Computed values

KErSnCl6 in P312 was studied in HSE06 (remark: 4f levels left out), where its calculated direct gap Eg^dir equals 4.80 eV, its calculated Eg (with SOC) equals 4.62 eV and its calculated minimum direct band gap with spin-orbit coupling equals 4.63 eV.
V(PO4)F in P-1 was studied in r2SCAN+U, where its magnetic moment equals 0.14 Bohr magnetons per atom.
CuClF in Pmmn was studied in HSE06, where its calculated E_gap equals 3.26 eV.
Nb2Fe in I4/mcm was studied in r2SCAN, where its elastic stiffness constant C11 equals 249 GPa, its elastic stiffness constant C12 equals 136 GPa, its elastic stiffness constant C13 equals 139 GPa, its elastic stiffness constant C33 equals 281 GPa, its elastic stiffness constant C44 equals 47.5 GPa and its elastic stiffness constant C66 equals 55.1 GPa.
GaS in R3m was studied in r2SCAN+rVV10, where its Ga 4s orbital occupancy per atom equals 1.0, its normalized first moment of the occupied Ga 4s projected density of states about the VBM equals -6.97 eV, its Ga 4p orbital occupancy per atom equals 1.8, its S 3p orbital occupancy per atom equals 4.5 and its normalized first moment of the occupied S 3p projected density of states about the VBM equals -3.45 eV.
Within r2SCAN, the 121Sb Mössbauer effect in Nb4GaC2Sb in P-6m2 is found to have a Sb isomer shift relative to InSb of 0.59 mm/s, a signed quadrupole coupling constant (QCC) of Sb of 6.98 mm/s, a main component Vzz of the EFG tensor at Sb of -15.9 ×10²¹ V/m² and an asymmetry parameter of the electric field gradient at Sb of 0.00.
AlAmTeO6 in P-31c was studied in r2SCAN shifted to the HSE06 gap, where its index of refraction at 589 nm for light polarized perpendicular to the c-axis equals 1.88 and its refractive index along the c axis at 589 nm equals 1.89.
LaCo2PN in Cmcm was studied in r2SCAN, where its P 3p orbital occupancy per atom equals 3.7, its occupied P 3p band center relative to the Fermi level equals -4.66 eV, its N 2p orbital occupancy per atom equals 4.0 and its occupied N 2p band center relative to the Fermi level equals -3.66 eV.
Within r2SCAN, Nb2Ru3Ge2 in R3m is found to have a modulus of rigidity of 94.5 GPa, an elastic modulus of 249 GPa, a Poisson's ratio σ of 0.31, a D_calc of 9.49 g/cm3, a modulus of hydrostatic compression of 224 GPa and a universal anisotropy of 0.06.
Within r2SCAN, La2ScAu3Ge4 in P-4m2 is found to have a N_5d(EF) of La in states/(eV·La atom) of 0.40, a N_4f(EF) of La in states/(eV·La atom) of 0.042, a N_3d(EF) of Sc in states/(eV·Sc atom) of 0.28, a N_5d(EF) of Au in states/(eV·Au atom) of 0.078, a N_4s(EF) of Ge in states/(eV·Ge atom) of 0.027 and a N_4p(EF) of Ge in states/(eV·Ge atom) of 0.16.
Within r2SCAN, chantalite (CaAl2SiO4(OH)4) is found to have a dE_g/dP of 68.9 meV/GPa, a calculated dE_g/d ln V of -7.01 eV, a calculated rate of change of the minimum vertical gap with the natural logarithm of volume of -7.34 eV and a modulus of hydrostatic compression of 102 GPa.
Within r2SCAN, YRu2BC in Cmcm is found to have a heat of formation of -0.40 eV atom⁻¹.
K2UI2Br4 in C2/m was studied in r2SCAN+U, where its conduction-band effective mass equals 18.00 m₀.
Within HSE06, DyPtP in P-6m2 (remark: 4f levels left out) is found to have a calculated E_gap of 0.00 eV.
Within r2SCAN+rVV10 shifted to the HSE06 gap, GeO in Pmn21 is found to have a calculated excess of the optical onset over the energy gap of 0.93 eV, an optical absorption edge at 10 μm⁻¹ (direct transitions only) of 3.32 eV, an optical absorption coefficient for vertical transitions at a wavelength of 589 nm of 0.00 per μm and a η_max of an ideal 0.5 μm thick solar cell (direct transitions only) of 6.6 %.
K4Pu3ZrS8 in R-3m was studied in r2SCAN+rVV10, where its main component Vzz of the EFG tensor at Zr equals -0.45 ×10²¹ V/m², its asymmetry parameter of the electric field gradient at Zr equals 0.00, its Zr NQCC (absolute value) equals 1.91 MHz and its max. NQR freq. (Zr) equals 0.573 MHz.